Ni3Ag3Sn2 (Pm) was studied in PBEsol, where its mass density equals 9.098 g cm⁻³, its ⟨dNN⟩ equals 2.500 Å, its cell length a equals 6.617 Å, its unit-cell parameter b equals 3.059 Å, its cell length c equals 6.661 Å and its conventional-cell β equals 93.71 degrees.
Within PBEsol, Ti4RhAl7 (Pmmm) is found to have a DOS within ~0.4 eV of EF of 0.656 states/eV per atom.
ordered AlP0.875As0.125 (Cm) was studied in r2SCAN, where its harmonic average of the effective mass of holes over crystal directions equals 0.350 m_e.
TaMoCN (P-6) was studied in PET-OMat-S (machine-learned potential), where its formation energy from the elements equals -0.4 eV atom⁻¹.
CuZr (Cm) (+1.6% uniaxial deformation along [100]) was studied in MACE-MPA-0 (machine-learned potential), where its average volume per atom equals 18 A^3/atom.
ordered In0.75Ga0.25P (P-43m) (-2.4% uniaxial deformation along [110]) was studied in PBEsol, where its ΔE vs. the undeformed cell equals 4.409 meV per atom and its applied uniaxial stress (σ > 0 for tension) equals -2.436 GPa.
Bi4P2Te5Se (P3m1) (ε_biax = +2% in the (10-10) plane) was studied in PBEsol, where its cell length c equals 23.37 Å, its mass density equals 7.526 g cm⁻³, its ⟨dNN⟩ equals 2.918 Å, its minimum first-shell distance around P equals 2.755 Å, its longest P–X distance (X = first-shell neighbor) equals 2.903 Å and its (10-10) out-of-plane strain equals -1.488 %.
Within PBEsol, RuCoAl2 (P4/mmm) (P = 3 GPa) (remark: without LO-TO splitting) is found to have a maximum zone-center phonon frequency (no LO-TO splitting) of 396 cm^-1.
AlBSb2 (Amm2) was studied in LDA, where its DOS within ~0.4 eV of EF equals 0.366 states/eV per atom.
Within PBE, Ti (Im-3m) is found to have a DOS within ~0.2 eV of EF of 2.313 states/eV per atom and an average Fermi velocity of 2.939 10⁵ m/s.
Within PW91, a sheet of Zr3Cl4F2 (-1.5% in-plane uniaxial strain perpendicular to the shortest lattice vector) is found to have an electron affinity of 3.0 eV.
AgO (P4_2/mmc) ((001) biaxial strain, ε∥ = +1.6%, ε⊥ = 0) was studied in PET-OMAD-S (machine-learned potential), where its ΔE vs. the undeformed cell equals 4.728 meV per atom and its average in-plane stress (tensile positive) equals 3.233 GPa.